DFT results

ZrTa2Ti3Sn3 (space group Amm2) was studied in PET-MAD-S 1.6 (machine-learned potential), where its compression modulus equals 124 GPa. Within GGA-PBEsol, Pd<sub>3</sub>Tl<sub>2</sub>SeS (space group #160) is found to have a compression modulus of 68 GPa. Within AM05, Ag<sub>6</sub>Si (space group #123) is found to have a compression modulus of 106 GPa. Within DFT-LDA, K<sub>2</sub>BrI (space group #123) is found to have a compression modulus of 18 GPa.